{"compound": "Dy3Ag4Ge4", "space_group": "Immm", "method": "DFT (r2SCAN)", "remark": "4f moments left out", "net magnetic moment [μB per atom]": 0.00}
{"compound": "rhombohedral Ca2AlNbO6", "space_group": "R-3", "method": "DFT (r2SCAN)", "net magnetic moment [μB per atom]": 0.00}